First-principles data

Within r2SCAN, Na2LiTaNb2O6 (space group P-6m2) is found to have an average volume per atom of 10.5 Å^3/atom.
ThZr3O8 (space group P-42m) was studied in r2SCAN, where its average volume per atom equals 12.3 Å^3/atom.
cubic GaSb was studied in r2SCAN+rVV10, where its average volume per atom equals 28.5 Å^3/atom.
Within r2SCAN, GaAl2SI5 (space group P-1) is found to have an average volume per atom of 44.4 Å^3/atom.
K12MoO6 (space group R-3) was studied in r2SCAN, where its average volume per atom equals 36.2 Å^3/atom.
CsMo2O6 (space group R3m) was studied in r2SCAN+rVV10, where its average volume per atom equals 15.2 Å^3/atom.
Within HSE06+D3, Sb2OSeS (space group C2/m) is found to have an average volume per atom of 21.2 Å^3/atom.
HfB (space group R-3m) was studied in r2SCAN, where its average volume per atom equals 13.2 Å^3/atom.